* single gas-phase pair of neutral H and Si atoms, lowest-energy electronic solution found, vs. two non-interacting atoms: scalar-relativistic PBE0 (remark: not checked against measurements) interatomic potential at 0.6 Å 34.92 eV, interatomic potential at 0.7 Å 20.75 eV, interatomic potential at 0.8 Å 11.59 eV, interatomic potential at 0.9 Å 5.712 eV, interatomic potential at 1 Å 1.986 eV, interatomic potential at 1.1 Å -0.336 eV
* hydroxylated m-HfO₂(1̄11) with 2.3 terminal and 2.3 bridging OH groups per nm², band of the O-H stretch of hydrogen-bonded OH bonded to two Hf (the lower in wavenumber of 2 such; one mode per cell) at the reacting site before the step (O)2HfCl2* + H2O → (O)2HfCl(OH)* + HCl (earlier: HfCl4 binds at O-H and loses Cl as HCl, then the grafted group loses Cl as HCl to another O-H), cell covering 1.3 square nanometres: r²SCAN+rVV10 (remark: such values missed their lab check in r2SCAN+rVV10; rough for a hydrogen-bonded group) fundamental frequency in the Morse oscillator model 2942 cm⁻¹
* silicon, germanium-zinc pair (Ge_Si–Zn_Si), charge +1, spin 3/2, about C3v symmetry, nucleus: Si with 3 Si at 2.35 to 2.36 Å and 1 Ge at 2.39 Å, 3.95 Å from the atom with the most spin, mean of 3 alike: DD-PBE0 on HSE06 geometries (remark: the ground state is unsure; probably depends on the cell's size; sensitive to the k-mesh) spin density integrated over the atom's Voronoi cell 0.043 electrons
* the gas-phase dissociative electron attachment e⁻ + CH3CF2 → CF2⁻ + CH3, parent molecule: 1,1-difluoroethyl radical: PBE0-D3(BJ)//ωB97X-D3(BJ) (remark: not checked against measurements) 0 K thermochemical limit for the reaction 2.49 eV
* BaTiO₃ (perovskite, 8 f.u. cell, 3 Ca in place of Ba), orthorhombic Pmm2, single special quasirandom structure, stress-free, pseudocubic axes a ≤ b ≤ c: LDA (remark: not checked against measurements; the perovskite cell's tilts and polarity may come from its cation order) mean metal–anion–metal bridging angle between octahedra 171.6 °
* vacuum-separated ZrO₂ (100) slab containing 6 cation planes and constructed from the non-centrosymmetric orthorhombic structure (space group Pca2_1), polar axis c, 1×2 cell, bare, doped with 1 Ge for Zr per 51 Å² cell, dopants in the middle layers: r²SCAN+rVV10 (remark: not checked against measurements; includes the doped film's leaving its phase; the k-mesh can miss a band edge) ionisation energy (mean of both faces) 7.62 eV, depth of the conduction band minimum below the vacuum level, averaged over both faces 3.68 eV, computed band gap (counting any surface states) 3.9 eV
* non-polar orthorhombic (Pbcn) HfO2 with Si on 6.25% of the cation sites, clamped to the polar phase's (001) plane at -3% biaxial strain, in its own lowest orientation, one quasi-random Hf30Si2O64 cell: HSE06 on r²SCAN+rVV10 geometries (remark: not checked against measurements) top of the occupied states relative to that of the polar orthorhombic Pca2_1 film, anion-aligned -0.36 eV, ΔE_CBM vs polar Pca21 film (anion alignment) 0.01 eV
* a-Ta₂O₅ with a surface OH coverage of 4.7 per nm², reaction HfI4 → HfI3* + I*, 1.27 nm² slab cell, gas phase at 10 Pa: transition-state theory on HSE06-D3(BJ)//r²SCAN+rVV10 (remark: r2SCAN+rVV10 missed its lab check on sticking probabilities; a lower path may exist; includes a surface proton's move; one patch of a glass that a learned potential made; the product can fall back, so it assumes a further step that takes 1 s; the saddle covers only part of the step; the slab has a lower form; with estimated vibrations) log10 of the site-normalized net reaction rate in s⁻¹ at 150 °C, with competing channels neglected -6.2, log10 of the site-normalized net reaction rate in s⁻¹ at 250 °C, with competing channels neglected -5.3, log10 of the site-normalized net reaction rate in s⁻¹ at 350 °C, with competing channels neglected -4.7, log10 of the site-normalized net reaction rate in s⁻¹ at 450 °C, with competing channels neglected -4.3
* Na₂Tl (space group C222₁), r²SCAN geometry, a < c < b setting: LAK + Boltzmann transport with a constant mean free path (remark: the same calculation in r2SCAN missed its lab check) single-band carrier concentration at 295 K from the absolute value of the mean RH 0.163 ×10²² cm⁻³, μH/λ at 295 K (mean free path λ in nm) 3.11 cm2/V·s
* InGaZnO4 (space group P2/m), Hf on In's site next to a vacancy of Ga, Ga and Zn ordered in rows, charge -2, on the In site with 6 O at 2.15 to 2.21 Å, atom: O with 1 Ga at 1.80 Å and 2 Zn at 1.88 to 2.01 Å, 2.2 Å from the defect: r²SCAN ΔSCF (remark: such values missed their lab check) O 1s XPS chemical shift vs. the equivalent site in the defect-free crystal -1.83 eV, O 1s core-level shift with respect to the site-averaged pristine bulk value -1.57 eV, initial-state component of the oxygen 1s XPS chemical shift, referenced to the same crystallographic site in the defect-free host -1.87 eV, screening contribution to the O 1s binding-energy shift with respect to the corresponding site in the pristine crystal 0.04 eV
* the reaction Si(CH3)3(N(C(CH3)(NCH3))(CH3))* → Si(CH3)2(N(C(CH3)(NCH3))(CH3))* + CH3* on Ru(0001): optB88-vdW//rev-vdW-DF2 (remark: not checked against measurements) ΔE_rxn (species adsorbed separately) -1.04 eV
* the aqueous cleavage of the Si-N bond of Si(NH2)2(OH)-NH2 (a cluster model of silicon nitride) by OH⁻, 3 further explicit waters, etchant at 1 mol/L, associative path: r²SCAN-D4/SMD//B3LYP-D4 (remark: this method missed its lab check; ωB97M-V's Si-N barriers are far below those from measured etch rates) Gibbs free energy barrier at 25 °C (largest rise from the reactants or any preceding minimum) 60.4 kJ/mol, log10 of the per-bond transition state theory rate in s⁻¹ at 25 °C in 1 M etchant 2.2
* an O vacancy near the interface of amorphous SiO2 on amorphous InGaZnO4, 0.8 Å into the amorphous InGaZnO4 from interface 1, total charge 0, reaction: among the atoms of the O vacancy + H2, a step that breaks Ga-H, In-O, In-O, In-Si and O-H and forms Ga-H, In-O, In-O and Si-H: r2SCAN (remark: one path at one site in one model; a more direct path may be much lower; not checked against measurements) forward reaction barrier 1.33 eV, reverse barrier 1.61 eV
* the gas-phase reaction RuCp(allyl)(CO) + H2 → Ru(allyl)H(CO) + CpH: transition-state theory on PBE0-D3(BJ) (remark: not checked against measurements; the saddle lies below the separated products; oxidative addition wasn't searched) log10(k_obs/s⁻¹) under pseudo-first-order conditions, 100 Pa co-reactant, 200 °C -16.2, log10(k_obs/s⁻¹) under pseudo-first-order conditions, 100 Pa co-reactant, 300 °C -12.6, log10(k_obs/s⁻¹) under pseudo-first-order conditions, 100 Pa co-reactant, 400 °C -10.0
* non-crystalline In–Ga–Zn oxide with [In]:[Ga]:[Zn] = 3:1:1, O atom (neighbours Ga at 1.84 Å (which has 5 O), In at 2.08 Å (6 O), In at 2.14 Å (6 O)), sample 1, generated by quenching, no defect introduced, smeared by 1 eV, energy axis anchored to the peak position measured for ZnO: LAK with a full core hole on r²SCAN geometries (remark: not checked against measurements; a learned potential made the glass) cross section at the 1st of 2 maxima in the O K-edge NEXAFS spectrum 0.79 Mb, O K-edge XAS peak cross-section (peak 2 of 2) 0.93 Mb
* vacuum-separated Hf₀.₅Zr₀.₅O₂ (011) slab containing 8 cation planes and constructed from the non-centrosymmetric orthorhombic structure (space group Pca2_1), c-axis polarization, Hf and Zr occupying alternate planes, 1×2 lateral cell, adsorbed F⁻ on the positive face and F on O sites on the negative face, each at a coverage of 1 per 75 Å²: r²SCAN+rVV10 (remark: the same calculation in HSE06 missed its lab check; the k-mesh can miss a band edge) ionisation potential from the bulk valence band maximum at the positively polarised face 7.28 eV, ionisation potential from the bulk valence band maximum at the negatively polarised face 7.50 eV
* formation of Al(N(CH₃)₂)3* and Cl* from Al(N(CH₃)₂)3Cl* on the RuAl(100) slab terminated by Al atoms: RPBE//rev-vdW-DF2 (remark: this method puts whole depositions too far uphill) ΔE_rxn (species adsorbed separately) -0.22 eV
* initially bare TiN(100), then modified (N replaced by O: 5.6 per nm²), recoil ejection of O from the surface, O sitting 0.16 Å below the top atom, 5-fold coordinated to substrate Ti, one run after a 9.549 eV kick straight out along the normal, lateral cell area 0.71 nm², 0 K: r²SCAN molecular dynamics strongest attractive force pulling the oxygen atom back towards the surface 3.76 eV/Å, outward normal displacement of O at peak force 1.70 angstrom, exit angle relative to the surface normal as the oxygen breaks free 0 °, in-plane kinetic energy of O on leaving the surface 0.00 eV, slab kinetic energy at the moment of O escape 0.33 eV, maximum substrate atom displacement at the moment of O escape 0.17 angstrom
* non-crystalline In–Ga–Zn oxide with [In]:[Ga]:[Zn] = 2:1:1, O atom (bonded to 1 In, 1 Ga and 1 Zn; 3.10 Å from the defect) at an O vacancy holding one H (charge -1; as H on metal; the missing O was bonded to 3 In and 1 Zn; nearest metals Zn at 1.9 Å, In at 2.2 Å, In at 2.2 Å, In at 2.8 Å and Zn at 3.5 Å): r2SCAN (remark: such values missed their lab check; a learned potential made the glass; it may ionize in a larger cell; metals trap two of the electrons, and in HSE06 such forms are almost never as stable as charge +1) ¹⁷O NMR quadrupolar coupling parameter C_Q 6.09 MHz, EFG asymmetry parameter η 0.12
* gas-phase dissociative ionization e⁻ + AlMe2(PH3) → AlMe(PH3)⁺ + CH3 + 2 e⁻: r²SCAN-D4//ωB97X-D3(BJ) (remark: not checked against measurements) 0 K thermochemical limit for the reaction 8.73 eV
* reaction SiCH3* + H* → CH4* + Si* on Si-terminated MnP-type RhSi(011) (axes b < a < c): r²SCAN+rVV10//rev-vdW-DF2 (remark: not checked against measurements) ΔE_rxn (species adsorbed separately) 0.25 eV
* otherwise clean InP(001)-2×4 with mixed dimers, reaction AsH3(g) + CH3* → AsH2* + CH4(g) (exchange with a surface group; the molecule's H atom bonds to the surface group's C atom, and the rest of the molecule stays on the surface) at a surface In atom, a neighbouring P bears H, 2.77 nm² cell: transition-state theory on rev-vdW-DF2//r²SCAN+rVV10 (remark: not checked against measurements) common logarithm of the barrier-crossing frequency per free site, in s⁻¹, from the gas at 1 Torr and 400 °C -6.0, common logarithm of the barrier-crossing frequency per free site, in s⁻¹, from the gas at 1 Torr and 550 °C -4.6, common logarithm of the barrier-crossing frequency per free site, in s⁻¹, from the gas at 1 Torr and 700 °C -3.5, base-10 logarithm of the rate constant (s⁻¹) at 400 °C, with the adsorbed state as the initial state 2.3
* La₃Pd₄Ge₄ (space group Immm), r2SCAN-optimized geometry with lattice parameters a < b < c: r²SCAN + Boltzmann transport with a constant mean free path (remark: this method missed its lab check; so anisotropic that a polycrystal's value can lie far from the mean) normal Hall coefficient at 295 K (low field along a, negative for n-type conduction) 3.55 ×10⁻¹⁰ m³/C, ordinary low-field Hall coefficient RH for B ∥ b at 295 K (negative for electrons) 3.13 ×10⁻¹⁰ m³/C, normal Hall coefficient at 295 K in a weak magnetic field parallel to c (negative for n-type conduction) -0.509 ×10⁻¹⁰ m³/C, directionally averaged low-field Hall coefficient R0 at T = 295 K 2.06 ×10⁻¹⁰ m³/C
* hafnium diboride (space group P6/mmm), hafnium vacancy (V_Hf) diffusion, self-diffusion, element-rich limits from the pure elements or the onset of spontaneous vacancy formation, other compounds neglected: optB86b-vdW on r²SCAN geometries (remark: the same calculation in r2SCAN missed its lab check; may not be converged with the cell's size; diffusion in real samples may be far faster) activation energy of diffusion with equilibrium vacancies, Hf-rich 11.29 eV, activation energy of diffusion with equilibrium vacancies, B-rich 8.17 eV